Calculations on a monolayer of SnSe isostructural with SnS (+4% strain in the ZZ direction, AC lattice constant fixed, relaxed from a polar geometry) with r2SCAN+rVV10 (remark: not checked against measurements) yield a 2D stress along the armchair axis (positive if tensile) of 0.67 N/m and a 2D stress along the zigzag axis (positive if tensile) of 1.47 N/m.
Calculations on a one-monolayer-thick SnS nanosheet adopting the SnS structure type (+4% strain in the ZZ direction, AC lattice constant fixed, relaxed from a polar geometry) with PBEsol (remark: not checked against measurements; the polar form is unstable; another form is lower than the polar one) yield a 2D stress along the armchair axis (positive if tensile) of 0.71 N/m and a 2D stress along the zigzag axis (positive if tensile) of 1.70 N/m.
Calculations on a monolayer of GeS isostructural with SnS (relaxed from an initially polar configuration at a biaxial strain of -2%) with LDA (remark: not checked against measurements) yield a 2D stress along the armchair axis (positive if tensile) of -1.45 N/m and a 2D stress along the zigzag axis (positive if tensile) of -2.05 N/m.